Simulation summary

r2SCAN+rVV10 gives Cc Cu2SiSe3(010) on R-3m RbLaO2(10-14) an interfacial work of separation of 0.93 J/m^2, a shortest interatomic distance across the interface of 1.61 Å and a dipole-induced potential shift at the interface of 2.54 eV.
r2SCAN+rVV10 gives P63mc GaN(11-20) on Pnma MoO3(100) an interfacial work of separation of 0.81 J/m^2, a shortest interatomic distance across the interface of 2.00 Å and a dipole-induced potential shift at the interface of -0.60 eV.
r2SCAN with HSE06 band edges predicts that the interface between ErSb and O-terminated diamond(111) (remark: this method failed its lab check; 4f levels left out) has a ΦBn of 4.25 eV and a ΦBp of 1.04 eV.
HSE06+SOC gives the junction between ZnSe and GaAs0.9375Sb0.0625 grown on GaAs(110) a hole barrier from ZnSe into GaAs0.9375Sb0.0625 of -1.075 eV, a calculated energy gap of ZnSe of 2.318 eV and a calculated energy gap of GaAs0.9375Sb0.0625 of 1.146 eV.
r2SCAN with HSE06 band edges predicts that the interface between RhGe and Ge(111) has a ΦBn of 0.73 eV and a ΦBp of -0.07 eV.
r2SCAN+rVV10 predicts that VN(100) (Fm-3m) deposited on WSe2(0001) (P63/mmc) (remark: this method failed a lab check: work of separation) has an interfacial work of separation of 0.59 J/m^2.
r2SCAN with HSE06 band edges gives the interface between NiAs and 3C-SiC(110) (remark: this method failed its lab check) a ΦBn of 0.63 eV and a ΦBp of 1.59 eV.
r2SCAN+rVV10 predicts that NbB2(11-20) (P6/mmm) deposited on Ag2BaSnS4(010) (I222) has a shortest interatomic distance across the interface of 1.83 Å and a dipole-induced potential shift at the interface of -0.26 eV.
hybrid DFT (HSE06) gives Se_Ge substitutional impurity at the TiGe2(010)∥Ge(001) interface (sheet concentration of 1.24×10¹⁴ atoms/cm²) (remark: the contact is strongly strained; an idealized interface; the same calculation in r2SCAN failed its lab check) an energy with respect to the main interfacial site when replacing Ge in the germanium interior of 2.76 eV, a ΔE (substituting for Ge in Ge atomic layer 3, relative to the main interface site) of 1.56 eV, an energy on the Ge site in the first atomic layer of TiGe2 relative to the main interface site of 0.00 eV and a substitutional impurity energy on the germanium site in the bulk region of TiGe2, referenced to the principal interface site of 0.92 eV.
r2SCAN with HSE06 band edges gives the interface between La5Si3 and Si(111), with Au segregation (remark: this method failed its lab check) a ΦBn of 0.43 eV and a ΦBp of 0.69 eV.
r2SCAN+rVV10 with HSE06 band edges predicts that the NdBO3(011) (Pnma)/ScAl3N4(010) (Cm) [wurtzite (11-20)] interface (remark: 4f levels left out) has a hole barrier from NdBO3 into ScAl3N4 of -1.12 eV and an electron barrier from ScAl3N4 into NdBO3 of 0.27 eV.
hybrid DFT (HSE06) predicts that oxygen at an interfacial interstitial position in the Sc3Si5(11-20)/Si(001) contact (sheet concentration of 1.12×10¹⁴ atoms/cm²) (remark: another sort of site lies lower; this method puts another site lower; an idealized interface; the same calculation in r2SCAN failed its lab check) has an energy of an interstitial in Si away from the interface, relative to the main interface site of 1.45 eV, a ΔE (main interface site → interfacial interstitial site) of -0.06 eV and an interstitial energy in the Sc3Si5 interior with respect to the main interface site of 1.08 eV.
r2SCAN+rVV10 with HSE06 band edges predicts that the RuGe(110) (P213)/AlAs(110) (F-43m) interface has a hole barrier from RuGe into AlAs of 0.96 eV and an electron barrier from AlAs into RuGe of -0.47 eV.
r2SCAN+rVV10 with HSE06 band edges predicts that the Cu2HgSiS4(010) (Pmn21)/Ag3AsS4(010) (Pmn21) interface has a hole barrier from Cu2HgSiS4 into Ag3AsS4 of 0.17 eV and an electron barrier from Ag3AsS4 into Cu2HgSiS4 of 0.22 eV.
DFT (r2SCAN) predicts that Hf3Si2 on Si(001), with segregated Pd has a specific interface energy γi of 0.74 J/m^2.
r2SCAN+rVV10 gives Co2MnGa(100) (Fm-3m) deposited on PtP2(100) (Pa-3) (remark: this method failed a lab check: work of separation) an interfacial work of separation of 4.16 J/m^2.